First-principles data

According to DFT (LDA), Heusler Ru2TiSn (space group Fm-3m) (on the lattice of Ru2FeSn) has a DOS within ~0.2 eV of EF of 0.093 states/eV per atom. According to PBE+D3(BJ), SbFeNAs (space group R3m, no. 160) (remark: doubtful) has a DOS within ~0.2 eV of EF of 0.575 states/eV per atom and an average vF of 5.882 10⁵ m/s. According to DFT-PBE, NbZrPb2O6 (space group P4/mmm, no. 123) (-1.2% [100] uniaxial strain) has a DOS within ~0.2 eV of EF of 0.396 states/eV per atom. According to DFT-PBEsol, RbHgBr3 (space group Pm-3m) has a DOS within ~0.2 eV of EF of 0.147 states/eV per atom.